Calculated properties

At the r2SCAN meta-GGA level, the (11-20) surface of BaZnGa (P63/mmc) (4.4 Å film) shows a density of electronic states g(E) within roughly 0.2 eV on either side of the Fermi level of 1.180 states/eV per atom.

According to vdW-DF, Ni2SnSb (P-6m2) has a density of electronic states g(E) within roughly 0.2 eV on either side of the Fermi level of 0.515 states/eV per atom and an average v_F of 6.313 10⁵ m/s.

According to DFT-LDA, the (11-20) surface of Mg4RhAu2Ag (R-3m) (11.3 Å film) has a density of electronic states g(E) within roughly 0.2 eV on either side of the Fermi level of 0.371 states/eV per atom.

According to r2SCAN+SOC, the (110) Fe4 Ga1 Zn1 surface (C2/m) (7.0-Å-thick slab) has a density of electronic states g(E) within roughly 0.2 eV on either side of the Fermi level of 0.569 states/eV per atom, a maximum spin magnetic moment on a single atom of 2.705 μ_B and a largest absolute orbital contribution to an atom's magnetic moment of 0.047 μ_B.

According to r2SCAN+rVV10, the (001) Ni1 Pt1 Zn3 surface (C2/c) (8.6-Å-thick slab) has a density of electronic states g(E) within roughly 0.2 eV on either side of the Fermi level of 0.381 states/eV per atom.

At the HISS level, Y2Ni2Cu3 (C2/m) shows a density of electronic states g(E) within roughly 0.2 eV on either side of the Fermi level of 0.390 states/eV per atom.

At the DFT (PBEsol) level, the (10-10) surface of Ta2Nb (P-3m1) (12.0 Å film) shows a density of electronic states g(E) within roughly 0.2 eV on either side of the Fermi level of 1.459 states/eV per atom.

According to r2SCAN meta-GGA, Ni4 Ru1 (Immm) has a density of electronic states g(E) within roughly 0.2 eV on either side of the Fermi level of 1.429 states/eV per atom.

According to HSE12s, the (101̄0) Al3 Ge2 Hf3 Pt1 surface (P6̄2m) (17.6-Å-thick slab) has a density of electronic states g(E) within roughly 0.2 eV on either side of the Fermi level of 0.442 states/eV per atom.

According to DFT (PBEsol), the (112̄0) Ba1 Cu2 Ni1 surface (R3m) (4.2-Å-thick slab) has a density of electronic states g(E) within roughly 0.2 eV on either side of the Fermi level of 0.579 states/eV per atom.

According to r2SCAN meta-GGA, the (010) La1 Ni1 O3 surface (C2/c) (10.9-Å-thick slab) has a density of electronic states g(E) within roughly 0.2 eV on either side of the Fermi level of 0.136 states/eV per atom, a spin polarization P close to the Fermi level of 88.84 % and a maximum spin magnetic moment on a single atom of 1.006 μ_B.

According to r2SCAN meta-GGA, the (001) surface of WGe2 (Pnma) (8.5 Å film) has a density of electronic states g(E) within roughly 0.2 eV on either side of the Fermi level of 0.423 states/eV per atom.

At the r2SCAN+rVV10 level, the (010) surface of Sc3RhCo2Ge3 (Amm2) (5.5 Å film) shows a density of electronic states g(E) within roughly 0.2 eV on either side of the Fermi level of 0.618 states/eV per atom, a spin polarization P close to the Fermi level of -21.87 % and a maximum spin magnetic moment on a single atom of 1.720 μ_B.

At the r2SCAN+SOC level, Cu1 Ga2 La1 Zn1 (I4̄m2) shows a density of electronic states g(E) within roughly 0.2 eV on either side of the Fermi level of 0.377 states/eV per atom.

According to HSE06 hybrid DFT, the (101̄1) Cu2 La1 P2 surface (P3̄m1) (12.1-Å-thick slab) has a density of electronic states g(E) within roughly 0.2 eV on either side of the Fermi level of 0.515 states/eV per atom.

At the DFT (PBEsol) level, the (112̄0) Ag4 Cu1 In3 surface (P3m1) (7.7-Å-thick slab) (remark: doubtful) shows a density of electronic states g(E) within roughly 0.2 eV on either side of the Fermi level of 0.373 states/eV per atom.